Calculated properties

Sc₅SiSe₄(100) [I4/m], t_film = 4.3 Å / HSEsol / computed electronic band gap 0.0 eV
NiRhF₆ [R-3], Pt_Ni center, 1-in-4 replacement / DFT-r2SCAN / length of lattice vector a 4.888 angstrom / c-axis length 13.58 angstrom / average distance from the dopant site to its 6 nearest neighbors 1.977 angstrom / relative change in volume per atom -0.394 %
ordered Sc₂S₂.₅Se₀.₅(010) [C2/m], t_film = 7.4 Å / DFT-HSE06 / surface energy σ 0.7 J m-2
Rb3RhF6 [P-1], neutral Rb interstitial, 30-atom cell, from the pure elements / DFT-PBEsol / energy of formation -0.1 eV
MgNi₄O₈ [R-3m] / DFT-PBEsol (remark: not the ground state; doubtful: the moment doesn't fit the electron count, so bands are partly filled on this k-mesh) / largest atomic spin magnetic moment 1.465 μB
GdNbO4 [P2/c] / BEEF-vdW / magnetization M 1.2 μ_B/atom
WMoRu₅Co [Amm2], neutral V_Ru center (site 1 of 3), 32-atom supercell, elemental reference states / DFT-PBEsol / energy of formation 3.0 eV
Ti₄BiN₂S [P-6m2] / DFT-PBEsol / cell volume per atom 13 Å3/atom
Ga₆P₅Sb [Cm], In_Ga center (site 1 of 4), 1-in-18 replacement / DFT-r2SCAN / length of lattice vector a 6.826 angstrom / cell parameter along the b axis 11.84 angstrom / c-axis length 6.893 angstrom / average distance from the dopant site to its 4 nearest neighbors 2.568 angstrom / relative change in volume per atom 1.323 %
ordered Hf₀.₆Zr₀.₄S₁.₂Te₀.₈ [Cm], 2D sheet, 2-layer stack / rVV10 / cleaving energy 0.4 J m-2
Y₂VIrRh₂ [C2/m] / DFT-PBEsol / formation energy per atom -0.7 eV atom⁻¹
In3GaAl4As8 [Pm], neutral As vacancy (site 8 of 8), 32-atom cell, from the pure elements / DFT-r2SCAN / energy of formation 3.3 eV
β-W-type Nb₃In, Zr_In center, 1-in-8 replacement / DFT-r2SCAN / length of lattice vector a 5.312 angstrom / average distance from the dopant site to its 12 nearest neighbors 2.981 angstrom / relative change in volume per atom 0.304 %
Hf₃RhCu₂ [P4/mmm] / mBEEF (remark: doubtful: it includes the strain energy of another functional's geometry) / formation energy per atom -0.4 eV atom⁻¹
rock-salt TiC [Fm-3m] / MACE-MPA-0 (machine-learned potential) / longitudinal wave speed c_L in a polycrystal 10.57 km s⁻¹ / v_t (polycrystal) 6.458 km s⁻¹ / Θ_D (elastic) 980.2 K [experiment: longitudinal speed of sound 10.09 km/s (ceramic, 96% dense, pulse-echo ultrasonic), transverse speed of sound 6.1 km/s (ceramic, 96% dense, pulse-echo ultrasonic), Debye temperature 845 K (calorimetric)]
beryllium selenide [P-3m1] / SOGGA11 / computed electronic band gap 2.8 eV [experiment: BeSe (F-43m): band gap 4.2 eV]
Hf₅TiN₆ [P-6m2], Nb_Hf center (site 3 of 3), 1-in-20 replacement / DFT-r2SCAN / length of lattice vector a 3.108 angstrom / c-axis length 16.14 angstrom / average distance from the dopant site to its 6 nearest neighbors 2.241 angstrom / relative change in volume per atom -0.394 %
Sc₂Fe₃Ir [R-3m], Co_Fe center, 1-in-12 replacement / DFT-PBEsol / length of lattice vector a 4.834 angstrom / c-axis length 12.59 angstrom / average distance from the dopant site to its 6 nearest neighbors 2.461 angstrom / relative change in volume per atom -0.183 %
Ti4Pd [I4/mmm], (001) surface, 8.5 Å film / DFT-r2SCAN / mean nearest-neighbour distance 2.743 angstrom / slab thickness d between the centres of the outermost atoms 6.636 angstrom / min. internuclear distance 2.735 angstrom
Mn2CoGe [F-43m], Ga substituting for Co, 1 in 8 / DFT-r2SCAN (remark: doubtful: the cells may be in different spin or electronic states, so their differences needn't come from the stated change) / length of lattice vector a 5.881 angstrom / average distance from the dopant site to its 8 nearest neighbors 2.640 angstrom / relative change in volume per atom -3.320 %
LiC₂HO₂ [P-1], N_O center (site 2 of 2), 1-in-16 replacement / DD-r²SCANH / computed maximum gap around the Fermi energy 6.120 eV / computed energy separation between the highest filled and lowest empty states 6.120 eV / net spin magnetic moment per cell 1 μB / largest atomic spin magnetic moment 0.662 μB
ordered FeSbSe₀.₇₅S₀.₂₅ [P1] / DFT-HSE06 / mean bond length at the S site for 3-fold coordination 2.254 angstrom
Ti₄O₅ [I4/m], C_O center (5-fold site), 20% C-doped / WC / mean density of states in a window of roughly ±0.4 eV centred on E_F 0.347 states/eV per atom
Ta2Pt [I4/mcm] / EAM (force field) / C44 66.63 GPa / Poisson's ratio (Voigt–Reuss–Hill average) 0.361 / longitudinal wave speed c_L in a polycrystal 3.982 km s⁻¹ / v_t (polycrystal) 1.856 km s⁻¹ / Θ_D (elastic) 238.4 K
La₂NTe [Cccm] / optPBE-vdW / mean density of states in a window of roughly ±0.4 eV centred on E_F 0.539 states/eV per atom
tetragonal silicon disulfide, Mn_Si center, 1-in-8 replacement / TASK / net spin magnetic moment per cell 3 μB / largest atomic spin magnetic moment 3.478 μB
ordered GeSe₀.₂₅S₀.₂₅Te₀.₅, 2D sheet / rMS-RPBEl (remark: doubtful: it includes the strain energy of another functional's geometry) / formation energy per atom -0.1 eV atom⁻¹
LaPdSn [Pnma] / DFT-r2SCAN / mean density of states in a window of roughly ±0.4 eV centred on E_F 0.661 states/eV per atom / G_VRH 29.84 GPa / Young's modulus (Voigt–Reuss–Hill average) 79.72 GPa / Poisson's ratio (Voigt–Reuss–Hill average) 0.336 / longitudinal wave speed c_L in a polycrystal 3.837 km s⁻¹ / v_t (polycrystal) 1.908 km s⁻¹
InAl4P2As3 [Imm2], (100) surface, 8.0 Å film / TASK / valence band maximum below the vacuum level 5.4 eV
BaHgSnS₄ [Ama2], Bi_Sn center, 1-in-4 replacement / TASK / net spin magnetic moment per cell 1 μB / largest atomic spin magnetic moment 0.224 μB
sodium hydride(001) [Fm-3m], t_film = 7.2 Å / r²SCAN+D3(BJ) (remark: doubtful: it includes the strain energy of another functional's geometry) / surface energy σ 0.4 J m-2
ordered Mg₀.₄Cd₀.₆Se₀.₆Te₀.₄ [Cm], neutral Cd_Te center (next to 1 Cd and 3 Mg), 30-atom host supercell / r²SCAN+D3(BJ) (remark: doubtful: the moment doesn't fit the electron count, so bands are partly filled on this k-mesh) / computed maximum gap around the Fermi energy 0.311 eV / computed energy separation between the highest filled and lowest empty states 0.000 eV